Computed values

DD-PBE0 gives fluorine substituting for oxygen in amorphous InGaZnO4 (O site, originally CN = 3 with r(O–Ga) = 1.84, 1.88 Å and r(O–Zn) = 2.03 Å) (remark: a learned potential made the glass; not checked against measurements; one site in one model; one of its charges may have a lower form; includes a lasting rearrangement of the glass) a transition level below conduction band (+1/-1) of -0.87 eV.
HSE06 ΔSCF on r²SCAN+rVV10 geometries predicts that an N atom (in C7H13HfN2; bonded to 2 C and Hf; accepting an H bond from O) of the adsorbed product of the step O-Hf(C5H5)(NMe2)2* + NH3 → O-Hf(C5H5)(NH2)(NMe2)* + HNMe2 (earlier: HfCp(NMe2)3 binds at O-H and loses NMe2 as HNMe2) on α-cristobalite SiO2(101) with 4.9 single silanols per nm² (coverage 0.61 per nm²) (remark: not checked against measurements; the product may have lower forms) has a core-level N 1s binding-energy shift (relative to N bonded to 2 C and Hf in gaseous HfCp(NMe2)3, a mean over 3 such atoms) of 0.73 eV.
rev-vdW-DF2 gives an ordered monolayer of the phosphonic acid C8H19O3P (R-PO(OH)2 → RPO3H* + ½ H2, R = octyl) on clean Rh(111) single-crystal surface (4.02 molecules/nm², 1 per cell) (remark: not checked against measurements) a reaction energy per molecule (from the uncoated surface and the gas, negative if favourable) of -2.08 eV, a reaction energy per area (from the uncoated surface and the gas, negative if favourable) of -8.4 eV/nm² and a work function of the uncoated surface of 5.46 eV.
r²SCAN+rVV10 gives In/Pd(100) (single adatom) (remark: this method missed its lab check on barriers; the slab's magnetism may be an artefact) a hopping diffusion barrier in the easiest direction of 0.643 eV and a barrier for exchange with a surface atom of 0.917 eV.